Simulation summary

1. gaseous ZrFCl3, name: trichlorofluorozirconium: binary-encounter-Bethe (BEB) theory on G0W0 levels//ωB97X-D3(BJ) (remark: not checked against measurements) electron collisional ionisation rate coefficient in a Maxwellian plasma with kT_e = 2 eV 1.8e-16 m³/s, electron collisional ionisation rate coefficient in a Maxwellian plasma with kT_e = 3 eV 2.1e-15 m³/s, electron collisional ionisation rate coefficient in a Maxwellian plasma with kT_e = 5 eV 1.7e-14 m³/s, electron collisional ionisation rate coefficient in a Maxwellian plasma with kT_e = 10 eV 9.7e-14 m³/s
2. gaseous YCl3(NHMe2), name: trichloro(dimethylamine)yttrium: binary-encounter-Bethe (BEB) theory on G0W0 levels//ωB97X-D3(BJ) (remark: not checked against measurements) electron collisional ionisation rate coefficient in a Maxwellian plasma with kT_e = 2 eV 5e-16 m³/s, electron collisional ionisation rate coefficient in a Maxwellian plasma with kT_e = 3 eV 4.6e-15 m³/s, electron collisional ionisation rate coefficient in a Maxwellian plasma with kT_e = 5 eV 3.2e-14 m³/s, electron collisional ionisation rate coefficient in a Maxwellian plasma with kT_e = 10 eV 1.6e-13 m³/s
3. gaseous La(vinyl)3, name: trivinyllanthanum: binary-encounter-Bethe (BEB) theory on G0W0 levels//ωB97X-D3(BJ) (remark: not checked against measurements) electron collisional ionisation rate coefficient in a Maxwellian plasma with kT_e = 2 eV 1.2e-15 m³/s, electron collisional ionisation rate coefficient in a Maxwellian plasma with kT_e = 3 eV 7.9e-15 m³/s, electron collisional ionisation rate coefficient in a Maxwellian plasma with kT_e = 5 eV 4.2e-14 m³/s, electron collisional ionisation rate coefficient in a Maxwellian plasma with kT_e = 10 eV 1.8e-13 m³/s
4. gaseous MoO2FCl, name: chlorofluorodioxomolybdenum: binary-encounter-Bethe (BEB) theory on G0W0 levels//ωB97X-D3(BJ) (remark: not checked against measurements) electron collisional ionisation rate coefficient in a Maxwellian plasma with kT_e = 2 eV 8.5e-17 m³/s, electron collisional ionisation rate coefficient in a Maxwellian plasma with kT_e = 3 eV 1.1e-15 m³/s, electron collisional ionisation rate coefficient in a Maxwellian plasma with kT_e = 5 eV 9.4e-15 m³/s, electron collisional ionisation rate coefficient in a Maxwellian plasma with kT_e = 10 eV 6e-14 m³/s
5. gaseous MgCl(SMe), name: chloro(methanethiolato)magnesium: binary-encounter-Bethe (BEB) theory on G0W0 levels//ωB97X-D3(BJ) (remark: not checked against measurements) electron collisional ionisation rate coefficient in a Maxwellian plasma with kT_e = 2 eV 5.5e-16 m³/s, electron collisional ionisation rate coefficient in a Maxwellian plasma with kT_e = 3 eV 4.1e-15 m³/s, electron collisional ionisation rate coefficient in a Maxwellian plasma with kT_e = 5 eV 2.4e-14 m³/s, electron collisional ionisation rate coefficient in a Maxwellian plasma with kT_e = 10 eV 1.1e-13 m³/s
6. gaseous PMe, name: methylphosphorus: binary-encounter-Bethe (BEB) theory on G0W0 levels//ωB97X-D3(BJ) (remark: not checked against measurements) electron collisional ionisation rate coefficient in a Maxwellian plasma with kT_e = 2 eV 3.4e-16 m³/s, electron collisional ionisation rate coefficient in a Maxwellian plasma with kT_e = 3 eV 2.3e-15 m³/s, electron collisional ionisation rate coefficient in a Maxwellian plasma with kT_e = 5 eV 1.3e-14 m³/s, electron collisional ionisation rate coefficient in a Maxwellian plasma with kT_e = 10 eV 5.9e-14 m³/s
7. gaseous BiI, name: bismuth monoiodide: binary-encounter-Bethe (BEB) theory on G0W0 levels//ωB97X-D3(BJ) (remark: not checked against measurements) electron collisional ionisation rate coefficient in a Maxwellian plasma with kT_e = 2 eV 1.1e-15 m³/s, electron collisional ionisation rate coefficient in a Maxwellian plasma with kT_e = 3 eV 6.6e-15 m³/s, electron collisional ionisation rate coefficient in a Maxwellian plasma with kT_e = 5 eV 3.1e-14 m³/s, electron collisional ionisation rate coefficient in a Maxwellian plasma with kT_e = 10 eV 1.2e-13 m³/s
8. gaseous Zr(NEtMe)2, name: bis(ethylmethylamido)zirconium: binary-encounter-Bethe (BEB) theory on G0W0 levels//ωB97X-D3(BJ) (remark: not checked against measurements; a ground state's spin is unsure; spin-contaminated) electron collisional ionisation rate coefficient in a Maxwellian plasma with kT_e = 2 eV 4.3e-15 m³/s, electron collisional ionisation rate coefficient in a Maxwellian plasma with kT_e = 3 eV 1.7e-14 m³/s, electron collisional ionisation rate coefficient in a Maxwellian plasma with kT_e = 5 eV 6.8e-14 m³/s, electron collisional ionisation rate coefficient in a Maxwellian plasma with kT_e = 10 eV 2.6e-13 m³/s
9. gaseous Cu(nacnac)(NCMe), name: (acetonitrile)(N,N'-dimethyl-2,4-pentanediiminato)copper: binary-encounter-Bethe (BEB) theory on Hartree-Fock orbitals with an ωB97M-V threshold (remark: not checked against measurements) electron collisional ionisation rate coefficient in a Maxwellian plasma with kT_e = 2 eV 1.5e-15 m³/s, electron collisional ionisation rate coefficient in a Maxwellian plasma with kT_e = 3 eV 7.4e-15 m³/s, electron collisional ionisation rate coefficient in a Maxwellian plasma with kT_e = 5 eV 3.8e-14 m³/s, electron collisional ionisation rate coefficient in a Maxwellian plasma with kT_e = 10 eV 1.8e-13 m³/s
10. gaseous MgCl(NHtBu), name: (tert-butylamido)chloromagnesium: binary-encounter-Bethe (BEB) theory on G0W0 levels//ωB97X-D3(BJ) (remark: not checked against measurements) electron collisional ionisation rate coefficient in a Maxwellian plasma with kT_e = 2 eV 6.1e-16 m³/s, electron collisional ionisation rate coefficient in a Maxwellian plasma with kT_e = 3 eV 4.6e-15 m³/s, electron collisional ionisation rate coefficient in a Maxwellian plasma with kT_e = 5 eV 2.9e-14 m³/s, electron collisional ionisation rate coefficient in a Maxwellian plasma with kT_e = 10 eV 1.5e-13 m³/s
11. gaseous Li(dmae), name: (2-dimethylaminoethoxo)lithium: binary-encounter-Bethe (BEB) theory on G0W0 levels//ωB97X-D3(BJ) (remark: not checked against measurements) electron collisional ionisation rate coefficient in a Maxwellian plasma with kT_e = 2 eV 8.3e-16 m³/s, electron collisional ionisation rate coefficient in a Maxwellian plasma with kT_e = 3 eV 5.1e-15 m³/s, electron collisional ionisation rate coefficient in a Maxwellian plasma with kT_e = 5 eV 2.8e-14 m³/s, electron collisional ionisation rate coefficient in a Maxwellian plasma with kT_e = 10 eV 1.3e-13 m³/s
12. gaseous HfCl3(OSiH3), name: trichloro(siloxo)hafnium: binary-encounter-Bethe (BEB) theory on Hartree-Fock orbitals with an ωB97M-V threshold (remark: not checked against measurements) electron collisional ionisation rate coefficient in a Maxwellian plasma with kT_e = 2 eV 2.2e-16 m³/s
13. gaseous TiS, name: titanium monosulfide: binary-encounter-Bethe (BEB) theory on G0W0 levels//ωB97X-D3(BJ) (remark: not checked against measurements) electron collisional ionisation rate coefficient in a Maxwellian plasma with kT_e = 2 eV 1.2e-15 m³/s, electron collisional ionisation rate coefficient in a Maxwellian plasma with kT_e = 3 eV 6.5e-15 m³/s, electron collisional ionisation rate coefficient in a Maxwellian plasma with kT_e = 5 eV 2.8e-14 m³/s, electron collisional ionisation rate coefficient in a Maxwellian plasma with kT_e = 10 eV 1e-13 m³/s
14. gaseous InMe(OMe)2, name: dimethoxo(methyl)indium: binary-encounter-Bethe (BEB) theory on G0W0 levels//ωB97X-D3(BJ) (remark: not checked against measurements) electron collisional ionisation rate coefficient in a Maxwellian plasma with kT_e = 2 eV 4.1e-16 m³/s, electron collisional ionisation rate coefficient in a Maxwellian plasma with kT_e = 3 eV 3.3e-15 m³/s, electron collisional ionisation rate coefficient in a Maxwellian plasma with kT_e = 5 eV 2.2e-14 m³/s, electron collisional ionisation rate coefficient in a Maxwellian plasma with kT_e = 10 eV 1.1e-13 m³/s
15. gaseous AlH(OMe), name: hydrido(methoxo)aluminium: binary-encounter-Bethe (BEB) theory on G0W0 levels//ωB97X-D3(BJ) (remark: not checked against measurements) electron collisional ionisation rate coefficient in a Maxwellian plasma with kT_e = 2 eV 4.4e-16 m³/s, electron collisional ionisation rate coefficient in a Maxwellian plasma with kT_e = 3 eV 2.8e-15 m³/s, electron collisional ionisation rate coefficient in a Maxwellian plasma with kT_e = 5 eV 1.5e-14 m³/s, electron collisional ionisation rate coefficient in a Maxwellian plasma with kT_e = 10 eV 6.7e-14 m³/s
16. gaseous GaMe2, name: dimethylgallium: binary-encounter-Bethe (BEB) theory on G0W0 levels//ωB97X-D3(BJ) (remark: not checked against measurements) electron collisional ionisation rate coefficient in a Maxwellian plasma with kT_e = 2 eV 6.4e-16 m³/s, electron collisional ionisation rate coefficient in a Maxwellian plasma with kT_e = 3 eV 3.5e-15 m³/s, electron collisional ionisation rate coefficient in a Maxwellian plasma with kT_e = 5 eV 1.8e-14 m³/s, electron collisional ionisation rate coefficient in a Maxwellian plasma with kT_e = 10 eV 8e-14 m³/s
17. gaseous WCp2, name: bis(cyclopentadienyl)tungsten: binary-encounter-Bethe (BEB) theory on G0W0 levels//ωB97X-D3(BJ) (remark: not checked against measurements) electron collisional ionisation rate coefficient in a Maxwellian plasma with kT_e = 2 eV 3.9e-15 m³/s, electron collisional ionisation rate coefficient in a Maxwellian plasma with kT_e = 3 eV 1.8e-14 m³/s, electron collisional ionisation rate coefficient in a Maxwellian plasma with kT_e = 5 eV 7.4e-14 m³/s, electron collisional ionisation rate coefficient in a Maxwellian plasma with kT_e = 10 eV 2.9e-13 m³/s
18. gaseous RhHCl2, name: dichlorohydridorhodium: binary-encounter-Bethe (BEB) theory on G0W0 levels//ωB97X-D3(BJ) (remark: not checked against measurements; a ground state's spin is unsure) electron collisional ionisation rate coefficient in a Maxwellian plasma with kT_e = 2 eV 2.8e-16 m³/s, electron collisional ionisation rate coefficient in a Maxwellian plasma with kT_e = 3 eV 2.6e-15 m³/s, electron collisional ionisation rate coefficient in a Maxwellian plasma with kT_e = 5 eV 1.8e-14 m³/s, electron collisional ionisation rate coefficient in a Maxwellian plasma with kT_e = 10 eV 9.2e-14 m³/s
19. gaseous Te(tBu)F, name: (tert-butyl)fluorotellurium: binary-encounter-Bethe (BEB) theory on G0W0 levels//ωB97X-D3(BJ) (remark: not checked against measurements) electron collisional ionisation rate coefficient in a Maxwellian plasma with kT_e = 2 eV 7.5e-16 m³/s, electron collisional ionisation rate coefficient in a Maxwellian plasma with kT_e = 3 eV 4.8e-15 m³/s, electron collisional ionisation rate coefficient in a Maxwellian plasma with kT_e = 5 eV 2.7e-14 m³/s, electron collisional ionisation rate coefficient in a Maxwellian plasma with kT_e = 10 eV 1.3e-13 m³/s
20. gaseous Rh(iPr-amd)(C2H4), name: (N,N'-diisopropylacetamidinato)(ethylene)rhodium: binary-encounter-Bethe (BEB) theory on G0W0 levels//ωB97X-D3(BJ) (remark: not checked against measurements) electron collisional ionisation rate coefficient in a Maxwellian plasma with kT_e = 2 eV 2.6e-15 m³/s, electron collisional ionisation rate coefficient in a Maxwellian plasma with kT_e = 3 eV 1.4e-14 m³/s, electron collisional ionisation rate coefficient in a Maxwellian plasma with kT_e = 5 eV 7.2e-14 m³/s, electron collisional ionisation rate coefficient in a Maxwellian plasma with kT_e = 10 eV 3.2e-13 m³/s
21. gaseous SnOI2, name: diiodooxotin: binary-encounter-Bethe (BEB) theory on G0W0 levels//ωB97X-D3(BJ) (remark: not checked against measurements) electron collisional ionisation rate coefficient in a Maxwellian plasma with kT_e = 2 eV 6.2e-16 m³/s, electron collisional ionisation rate coefficient in a Maxwellian plasma with kT_e = 3 eV 4.9e-15 m³/s, electron collisional ionisation rate coefficient in a Maxwellian plasma with kT_e = 5 eV 2.9e-14 m³/s, electron collisional ionisation rate coefficient in a Maxwellian plasma with kT_e = 10 eV 1.3e-13 m³/s
22. gaseous IrO2Br, name: bromodioxoiridium: binary-encounter-Bethe (BEB) theory on G0W0 levels//ωB97X-D3(BJ) (remark: not checked against measurements) electron collisional ionisation rate coefficient in a Maxwellian plasma with kT_e = 2 eV 2.3e-16 m³/s, electron collisional ionisation rate coefficient in a Maxwellian plasma with kT_e = 3 eV 2.1e-15 m³/s, electron collisional ionisation rate coefficient in a Maxwellian plasma with kT_e = 5 eV 1.5e-14 m³/s, electron collisional ionisation rate coefficient in a Maxwellian plasma with kT_e = 10 eV 7.9e-14 m³/s
23. gaseous YHCl2, name: dichlorohydridoyttrium: binary-encounter-Bethe (BEB) theory on G0W0 levels//ωB97X-D3(BJ) (remark: not checked against measurements) electron collisional ionisation rate coefficient in a Maxwellian plasma with kT_e = 2 eV 3.4e-16 m³/s, electron collisional ionisation rate coefficient in a Maxwellian plasma with kT_e = 3 eV 3e-15 m³/s, electron collisional ionisation rate coefficient in a Maxwellian plasma with kT_e = 5 eV 1.9e-14 m³/s, electron collisional ionisation rate coefficient in a Maxwellian plasma with kT_e = 10 eV 9.5e-14 m³/s
24. gaseous SOF4, name: thionyl tetrafluoride: binary-encounter-Bethe (BEB) theory on G0W0 levels//ωB97X-D3(BJ) (remark: not checked against measurements) electron collisional ionisation rate coefficient in a Maxwellian plasma with kT_e = 2 eV 1.7e-17 m³/s, electron collisional ionisation rate coefficient in a Maxwellian plasma with kT_e = 3 eV 3e-16 m³/s, electron collisional ionisation rate coefficient in a Maxwellian plasma with kT_e = 5 eV 3.6e-15 m³/s, electron collisional ionisation rate coefficient in a Maxwellian plasma with kT_e = 10 eV 3.1e-14 m³/s